| Crystal | Space group | Method | Volume that the moments add [%] | Magnetic deformation [%] |
|---|---|---|---|---|
| NpPt15Al4 | P4/mmm | r2SCAN | 0.52 | 0.24 |
| Ca<sub>2</sub>CoO<sub>4</sub> | I4/mmm, no. 139 | r2SCAN | 1.06 | 0.21 |